cobalt disilicide (Fm-3m), Co excess of 0.2 at.% | RPBE + dilute-defect thermodynamics (remark: the same calculation in r2SCAN missed its lab check on diffusion in compounds) | Q$_{eff}$ (E$_{f}$ + E$_{m}$) for diffusion via Co vacancies at 300 °C 3.68 eV | Q$_{eff}$ (E$_{f}$ + E$_{m}$) for diffusion via Si vacancies at 300 °C 3.38 eV | E$_{a}$ = E$_{f}$ + E$_{m}$ for diffusion mediated by Si antisite-vacancy pairs at 300 °C, effective value 4.74 eV | total effective activation energy for diffusion by vacancy pairs (divacancies) at 300 °C, formation plus migration 3.92 eV | Q$_{eff}$ (300 °C, Co interstitial, formation + migration) 2.29 eV | Q$_{eff}$ (300 °C, Si interstitial, formation + migration) 4.16 eV